Calculated properties

Compound  Space group  System  Theory  Remark  Result
an O vacancy near the interface of amorphous La2O3 on amorphous HfO2  -  5.4 Å into the amorphous HfO2 from interface 1, at a site bonded to 3 Hf  TASK  one site in one model; not converged with the cell's size; a lower structure may be missing; the same calculation in HSE06 missed its lab check  Et − Ev (+2/0), a-La2O3 3.42 eV
amorphous In-Zn oxide (In:Zn = 5:1)  -  O atom (bonded to 3 In and 1 Zn; 3.81 Å from the defect) at an O vacancy holding two H (charge +2; as one H on metal and a hydroxyl; the missing O was bonded to 2 In and 1 Zn; nearest metals Zn at 1.8 Å, In at 2.2 Å, In at 2.5 Å, In at 3.4 Å and In at 3.4 Å)  r2SCAN  not checked against measurements; a learned potential made the glass; without the cell's charged background, about 0.2 eV higher per unit of positive charge; with the core hole its sign may differ  initial-state ΔBE(O 1s) vs. the O mean in the defect-free film 0.08 eV; initial-state ΔBE(O 1s) vs. the same atom without the defect 0.24 eV
stibnite Sb2S3  Pnma  interstitial Pd  r²SCAN+rVV10 with HSE06 band edges  a lower state may be missing  ZPL for capture of a valence-band hole (initial charge state -2) 0.98 eV; lattice relaxation energy for hole capture by the -2 charge state 0.28 eV; mean phonon energy of the q → q + 1 hole-capture transition with q = -2 19 meV; Huang–Rhys factor S (lower bound, hole capture, q = -2) 15.0; classical barrier ΔEb for non-radiative hole capture in the -2 charge state 0.44 eV; full width at half maximum of the emission band at 300 K for hole capture at charge -2 0.29 eV
initially bare Nb(110), after adsorbing 13.0 Br per nm²  -  0.92 nm² cell  rev-vdW-DF2//r²SCAN+rVV10  a rebuilt layer, which a real surface needn't reach; r2SCAN+rVV10 missed its lab check on level shifts  electronic work function 4.77 eV; work function change upon surface modification 0.05 eV
rearranged form of fluorinated wurtzite ZnO(10-10), with F  -  recoil ejection of O from the surface, kick along the outward normal to the O atom, which has 4 O-Zn bonds to the surface and lies 1.75 Å below the highest atom, 1.34 nm² cell at 0 K, one trajectory after a recoil of 7.915 eV  r²SCAN molecular dynamics  -  PE gain (t = 73.95 fs) 6.93 eV; PE gain (t = 94.95 fs) 6.96 eV
TaHI4 + BH3 → TaH2I3 + BH2I (gas-phase ligand exchange)  -  -  PW6B95-D3(BJ)//ωB97X-D3(BJ)  not checked against measurements  ΔH_rxn at 298 K 64.8 kJ mol⁻¹
Si(110) bearing one H per top Si atom, following adsorption of 9.6 H per nm²  -  reaction 1/2 H2(g) → H(surface), 1.25 nm² cell  HSE06//r²SCAN+rVV10  r2SCAN+rVV10 missed its lab check on metals; a rebuilt layer, which a real surface needn't reach  mean ΔE_rxn from zero up to this coverage 0.03 eV; average reaction energy from 6.4 per nm² to this coverage 0.01 eV
aqueous [Ba(NO3)(H2O)8]⁺ ion  -  capped square antiprismatic, singlet, ligand bound by 1 O; ligand, in any protonation state: nitrate  ωB97M-V/SMD//B3LYP-D4 with no outer waters  -  E_HOMO -10.241 eV; E(LUMO) (may correspond to a diffuse state) 0.275 eV; implicit solvation energy -401.2 kJ mol⁻¹; μ (center-of-mass origin) 22.01 D
3-atom Re nanocluster on adsorbate-free beta-Si3N4(0001)  -  lowest form found, unreacted with the surface  PBEsol  the same calculation in r2SCAN+rVV10 missed its lab check; the surface is metastable, as it has a lower form  Eb = [n E_adatom/slab − E_cluster/slab − (n − 1) E_slab]/n 0.96 eV; energy per atom relative to the bulk metal 1.49 eV; Eb/n relative to isolated gas-phase atoms (positive = bound) 7.30 eV
the reaction Al(CH3)3* → Al(CH3)2* + CH3* on Al/Ir-terminated IrAl(110) precovered with 2.9 PF3 per nm²  -  1.02 nm² cell  RPBE//rev-vdW-DF2  a bond is so stretched that an adsorbate may be little more than its pieces; an adsorbed state may be short-lived; no saddle, as the path falls straight to the products; the reactant is unbound in this method, so this means little  activation energy along the proposed path, from the adsorbed reactant 0.17 eV
monoclinic HfO2  P2_1/c  C-La pair (C_O–La_Hf), on the O site with 4 Hf neighbours at a mean 2.20 Å, net spin 1 μB at charge 0 and 0 μB at charge -1  DD-r²SCAN  -  charge-state transition level (0/−1) referenced to the VBM 3.75 eV; charge-state transition level (0/−1) under the CBM 2.83 eV
amorphous In-Zn-O with In:Zn = 1:2  -  In atom (neighbours O at 2.13, 2.13, 2.14, 2.28 and 2.31 Å; nearest metal Zn at 2.97 Å; 2.2 Å from the defect) at an O vacancy with one H 2.0 Å away (charge 0; as H on metal; the missing O was bonded to 2 In and 2 Zn; the metals nearest to the vacant site are Zn at 1.9 Å, In at 2.0 Å, In at 2.2 Å, Zn at 3.0 Å and Zn at 3.3 Å)  LAK on r²SCAN geometries  not checked against measurements; a learned potential made the glass; it may ionize in a larger cell; the isotropic part lacks core polarization; this form is never the stable one in HSE06  isotropic ¹¹⁵In HFCC 521 MHz; smallest-magnitude principal value of the ¹¹⁵In hyperfine tensor 492 MHz; second-strongest principal hyperfine coupling to the indium-115 nucleus 492 MHz; ¹¹⁵In A-tensor principal value (largest by absolute value) 579 MHz
adsorbate-free Cu(111)  -  surface Cu atom (bonded to H and 9 Cu, and to Si of the adsorbate; 0.1 Å above the adsorbate-free surface's top heavy atom; one of 2 alike) beside intact adsorbed SiH2Me2, coverage 1.14 per nm²  r²SCAN ΔSCF on r²SCAN+rVV10 geometries  its lab check passed, but had no case like this  BE(Cu 2p3/2) relative to the Fermi edge with single-line experimental calibration 933.33 eV; binding energy offset of the copper 2p3/2 photoemission peak from the substrate's own peak 0.53 eV; initial-state Cu 2p3/2 chemical shift referenced to the substrate signal 0.75 eV; Cu 2p3/2 XPS shift due to final-state effects, measured from the substrate's own peak -0.22 eV
the reaction SiCl4* → SiCl3* + Cl* on Si-terminated Mo3Si(110) precovered with 14.8 F per nm²  -  1.35 nm² cell  harmonic transition-state theory on RPBE//rev-vdW-DF2  the layer has a lower arrangement that the search missed; the barrier may be too high, as the path starts above the reactants' lowest state; the surface itself rearranges; the layer rearranges into a higher form than its reference, and a lower one may exist; may include a further rebuilding of the surface; no saddle was found on the path  log10 of the unblocked reaction probability per gas-surface encounter at 300 °C (no blocking by the layer) -36.3
rhombohedral LaAlO3  -  C interstitial, in the growth that favours it most, with chemical potentials relative to the elements of 0 eV for C  r²SCAN with HSE06 band edges  a lower state may be missing; not checked against measurements  formation energy at the VBM for charge state +3 -0.92 eV; formation energy at the VBM for charge state +2 1.53 eV; formation energy at the VBM for charge state +1 4.49 eV; formation energy at the VBM for charge state 0 7.45 eV; formation energy at the VBM for charge state -1 11.11 eV; formation energy at the VBM for charge state -2 15.19 eV
intermediate in the aqueous cleavage of the Si-O bond of Si(CH2OH)(OH)2-OSiH3 (a cluster model of a low-k film or a silane's monolayer) by F⁻  -  3 further explicit waters, etchant at 1 mol/L, associative path; at this point: adduct  B3LYP-D4/C-PCM  -  silicon–oxygen separation along the bond to the leaving group 1.772 Å; d(Si–F) of the new bond 1.777 Å; angle between the newly bound group and the leaving group at the reaction center 180 degrees
m-ZrO2  -  Sc-vacancy pair (Sc_Zr–Vac_O), charge +2, spin 1/2, on the O site with 3 Zr at a mean 2.09 Å, about C1 symmetry, nucleus: O with 3 Zr at 2.05 to 2.22 Å, 2.59 Å from the atom with the most spin  PBEsol on HSE06 geometries  -  Fermi contact hyperfine coupling a_iso of ¹⁷O -11.2 MHz; ¹⁷O anisotropic hfi parameter (A∥ − a)/2 -18.6 MHz; eQV_zz/h at the ¹⁷O nucleus -2.07 MHz; spin density integrated over the atom's Voronoi cell 0.120 electrons
gaseous SbHBr2  -  name: dibromohydridoantimony  binary-encounter-Bethe (BEB) theory on G0W0 levels//ωB97X-D3(BJ)  not checked against measurements  Maxwellian electron-impact ionization rate coefficient at Te = 2 eV 5.3e-16 m³/s; Maxwellian electron-impact ionization rate coefficient at Te = 3 eV 4.2e-15 m³/s; Maxwellian electron-impact ionization rate coefficient at Te = 5 eV 2.6e-14 m³/s; Maxwellian electron-impact ionization rate coefficient at Te = 10 eV 1.2e-13 m³/s
SiO2 on (110)-oriented Si0.75Ge0.25 strained to match the silicon lattice  -  Si atom (bonded to 2 O at 1.60 to 1.62 Å, 1 Cl at 2.03 Å and 1 Si at 2.32 Å; bonded to the added Cl; 1.3 Å into the amorphous SiO2 from the interface) at a Si dangling bond (backed by two O and one Si) with added Cl (charge 0; 1.8 Å into the amorphous SiO2 from the interface) in a stack  r²SCAN ΔSCF on HSE06 geometries  atoms' shifts narrowly missed their lab check; one small model of the interface; the frozen core made Si's shifts 12% too large in test molecules; includes this model's interface dipole  Si 2p core-level shift (CLS) from the mean binding energy inside the Si0.75Ge0.25 in the absence of the defect 2.59 eV
amorphous indium gallium zinc oxide with an atomic ratio of In:Ga:Zn = 1:1:4  -  Zn atom (bonded to 4 O; 3.90 Å from the defect) at an O vacancy holding one H (charge +1; as H on metal; the missing O was bonded to 2 Ga and 2 Zn; nearest metals Ga at 1.8 Å, Ga at 1.9 Å, Zn at 2.5 Å, Zn at 2.7 Å and Zn at 3.3 Å)  r2SCAN  such values missed their lab check; a learned potential made the glass; includes a lasting rearrangement of the glass  nuclear quadrupole coupling constant C_Q of ⁶⁷Zn -10.6 MHz; electric field gradient asymmetry parameter 0.69
ordered Ga0.75Al0.25P  P-43m  Pt-for-Ga substitution, an ordered alloy  HSE06  -  shortest Pt–P separation, defect charge +1 2.30 Å; Δr(Pt) from the lattice site, q = +1 0.23 Å; shortest Pt–P separation, defect charge 0 2.31 Å; Δr(Pt) from the lattice site, q = 0 0.20 Å; shortest Pt–P separation, defect charge -1 2.32 Å; Δr(Pt) from the lattice site, q = -1 0.18 Å
the reaction W(CH3)(CH)* → W(CH3)* + CH* on W(110)  -  -  optB88-vdW//rev-vdW-DF2  the same calculation in rev-vdW-DF2 missed its lab check  reaction barrier measured from the adsorbed reactant 0.80 eV
O interstitial near the amorphous HfO2/amorphous In2O3 interface  -  2.9 Å into the amorphous In2O3 from interface 2, bonded to 1 Hf + 2 In at charge +1, bonded to 4 In at charge -2  HSE06  one site in one model; a metastable level; the glass itself may hold the carrier; not converged with the cell's size; its depth differs with its charge; this method missed its lab check; includes rebonding  mass-weighted atomic displacement on charge capture or emission, ΔQ (-1/-2) 22.9 amu^½ Å
Ca-Nb co-doped Pbcn HfO2 (3.12 cat.% Ca, 6.25 cat.% Nb)  -  stress-free, one quasi-random Hf29Nb2CaO64 cell  HSE06 on r²SCAN+rVV10 geometries  not checked against measurements  HOMO offset relative to the polar orthorhombic Pca2_1 phase, with levels aligned at the anions -0.33 eV; conduction band minimum relative to that of the polar Pca21 phase (aligned at the anions) 0.22 eV